Calculated properties

Task: estimate the rev-vdW-DF2 result for the band of the antisymmetric Hf-O stretch of O bonded to two Hf (mixed with the antisymmetric Hf-O stretch of O bonded to three Hf; one mode per cell) at the reacting site after the step (O)2HfCl2* + H2O → (O)2HfCl(OH)* + HCl (earlier: HfCl4 binds at O-H and loses Cl as HCl, then the grafted group loses Cl as HCl to another O-H) on hydroxyl-terminated monoclinic HfO2(-111) with 2.3 terminal and 2.3 bridged OH per nm² (supercell cross-section 1.3 nm²) (remark: such values missed their lab check in r2SCAN+rVV10; the product may have lower forms).
Answer: ν̃_harm 707 cm-1

Q: What does LAK on r2SCAN geometries give for an O atom (bonded to 2 In and 1 Ga; 1.74 Å from the defect) at interstitial H (charge -1; as a hydroxyl; nearest metals In at 2.5 Å, In at 2.5 Å, In at 2.8 Å, Zn at 2.8 Å and In at 3.0 Å) in amorphous InGaZnO4 cooled from the melt at 270 K/ps (remark: such values missed their lab check; a learned potential made the glass; metals trap two of the electrons, and in HSE06 such forms are almost never as stable as charge +1)?
A: The nuclear quadrupole coupling constant C_Q of ¹⁷O is -2.54 MHz.

Q: What does r2SCAN+rVV10 give for the reaction Ti-O + H2O → Ti-OH + H-O of one molecule with one Ti-O bond in amorphous SrTiO3 (at one 1.8 Å bond picked for a low transition state, with the attacked Ti bonded to 5 O, and the leaving O to 1 Ti and 3 Sr at angles of 94°, 105° and 156° to the bond) (remark: a learned potential made the glass)?
A: The calculated gamma-point energy gap of the simulation cell before exposure to the molecule is 3.28 eV.

Q: What does a collision-limit estimate on PBE0-D3(BJ) give for the gas-phase reaction Si(iBu)4 → Si(iBu)3 + iBu (remark: not checked against measurements)?
A: The log10 of the upper-bound first-order rate constant (s⁻¹) in the high-pressure limit at 200 °C is -16.4, the log10 of the upper-bound first-order rate constant (s⁻¹) in the high-pressure limit at 300 °C is -9.7 and the log10 of the upper-bound first-order rate constant (s⁻¹) in the high-pressure limit at 400 °C is -5.0.

Task: estimate the rev-vdW-DF2 result for breakdown of P2 already adsorbed on mixed aluminum/cobalt-terminated CoAl(110) into 2 adsorbed phosphorus atoms (remark: the saddle has no imaginary mode on a rigid slab).
Answer: breaking P–P bond length in the transition state 3.39 Å, net Bader charge on the adsorbate in the activated complex -1.33 e and zero-point vibrational energy correction to the forward reaction barrier -0.01 eV

Q: What does LAK on r2SCAN geometries give for an In atom (neighbours O at 2.08, 2.08, 2.10, 2.10 and 2.19 Å; nearest metal Ga at 2.93 Å; 4.74 Å from the defect) at an O vacancy (charge +1; the missing O was bonded to 1 In and 2 Ga; nearest metals Ga at 1.7 Å, In at 1.9 Å, Ga at 2.6 Å, Ga at 3.3 Å and In at 3.4 Å) in In-Ga-O in the amorphous phase (In:Ga at. ratio 1:1) (remark: not checked against measurements; a learned potential made the glass; the isotropic part lacks core polarization; this form is never the stable one in HSE06)?
A: The ¹¹⁵In hyperfine tensor average (Axx + Ayy + Azz)/3 is 41.1 MHz, the principal hyperfine parameter Aii of ¹¹⁵In (smallest in magnitude) is 38.1 MHz, the principal hyperfine parameter Aii of ¹¹⁵In (second largest in magnitude) is 38.5 MHz and the principal hyperfine parameter Aii of ¹¹⁵In (largest in magnitude) is 46.6 MHz.

Task: estimate the PBE0-D3(BJ)//ωB97X-D3(BJ) result for the gas-phase dissociation Si(OH)(OMe)2 → Si(OMe)2 + OH (remark: not checked against measurements).
Answer: bond dissociation energy at 0 K 3.40 eV

Q: What does GGA-PBEsol give for the band of the O-H stretch of hydrogen-bonded OH bonded to Si (the higher in wavenumber of 2 such; 2 modes per cell) at the reacting site after the step O-H* + SiMe3Cl → O-SiMe3* + HCl on OH-terminated amorphous SiO2 (4.1 OH nm⁻²) (supercell cross-section 1.5 nm²) (remark: not checked against measurements; one small patch, and a learned potential made the glass; the product may have lower forms)?
A: The IR intensity per cell with the field normal to the surface is 30 km/mol.

Task: estimate the optB88-vdW//rev-vdW-DF2 result for the reaction 1/5 Mo3Si(s) + MoCl4(g) → 8/5 MoCl2(s) + 1/5 SiCl4(g) (remark: this method missed its lab check, putting depositions too far uphill).
Answer: ΔE_rxn (electronic) -2.41 eV, Gibbs reaction energy at 200 °C, all gases at 1 bar each -1.40 eV, Gibbs reaction energy at 300 °C, all gases at 1 bar each -1.20 eV and Gibbs reaction energy at 400 °C, all gases at 1 bar each -1.01 eV

Q: What does ωB97M-V/SMD//B3LYP-D4 with 12 explicit outer waters give for the addition of H⁺ and HCO3⁻ to [Hf(OH)4(H2O)2](aq) with loss of H2O to produce [Hf(CO3)(OH)2(H2O)3](aq) (ligand, in any protonation state: carbonate) (remark: not checked against measurements, and ωB97M-V/SMD's mean absolute error on binding constants is 1.8 log units)?
A: The logarithmic equilibrium constant log K at 25 °C is 10.6 and the standard Gibbs free energy change for the reaction at 25 °C is -60.6 kJ mol⁻¹.

Task: estimate the transition-state theory on rev-vdW-DF2//r2SCAN+rVV10 result for H2 adsorbed on a full inhibitor layer of methanesulfonic acid (bound by MeSO3H + OH* → CH3SO3* + H2O; 3.6 per nm²) on a-Al2O3 with a surface OH coverage of 7.2 per nm² (in-plane cell area 1.11 nm², pressure of the gas 10 Pa) (remark: r2SCAN+rVV10 missed its lab check on layers' densities and losses; one patch of a glass that a learned potential made; the reference surface relaxed to a lower form; the slab has a lower form).
Answer: base-10 logarithm of the equilibrium fractional coverage of the intact adsorbate at 250 °C, without reactions -7.7

Q: What does ωB97M-V//ωB97X-D3(BJ) give for the gas-phase dissociative electron attachment e⁻ + AlMe2(acac) → AlMe2 + acac⁻ (acac: acetylacetonato) (remark: not checked against measurements)?
A: The 0 K thermochemical threshold energy is 3.27 eV.

Task: estimate the HSE06-D3(BJ)//r2SCAN+rVV10 result for the etch step (*Ge)SiCl3 → *GeCl + SiCl2(g) (SiCl2 leaving; once the site has reacted with 2 Cl2) on (2×1)-reconstructed Si0.5Ge0.5(100) surface with each dimer atom terminated by one chlorine atom (at the Si that starts bonded to Cl at 2.07, Cl at 2.07, Cl at 2.08, Cl at 2.69 and Ge at 2.55 Å, whose 2.07 Å bond breaks, whose 2.55 Å bond breaks, 1.22 nm² cell) (remark: r2SCAN+rVV10 missed its lab check on barriers; includes the strain of a crowded layer; may include the relief of strain in an etched pit; one random arrangement of the alloy; other bonds change too).
Answer: reverse barrier height measured from the adsorbed product state 0.23 eV

Task: estimate the scalar-relativistic r2SCAN result for the Be + Co system (two neutral atoms in free space) (collision: head-on, energy: CM frame, electronic state: lowest found) (remark: not checked against measurements; r2SCAN's free Co atom has a configuration that isn't the lowest in CCSD(T)).
Answer: distance of closest approach at 1 eV 1.391 Å, distance of closest approach at 3 eV 1.274 Å, distance of closest approach at 10 eV 1.078 Å, distance of closest approach at 30 eV 0.863 Å and distance of closest approach at 100 eV 0.650 Å

Task: estimate the ωB97M-V//PBE0-D3(BJ) result for the gas-phase reaction IrO3 → IrO2 + O (remark: not checked against measurements; spin-contaminated).
Answer: reaction enthalpy ΔrH at T = 298 K 387.3 kJ mol⁻¹

Task: estimate the r2SCAN + a Boltzmann size-effect model result for NiAs-type CuSn ((10-10) single crystal, transport along [-12-10], fully diffuse surface scattering (p = 0)) (remark: not checked against measurements; its bulk resistivity comes from a calculation that missed its lab check).
Answer: ρ_film (5 nm, 295 K) 13.2 μΩ·cm, ρ_film (10 nm, 295 K) 9.63 μΩ·cm and ρ_film (20 nm, 295 K) 7.58 μΩ·cm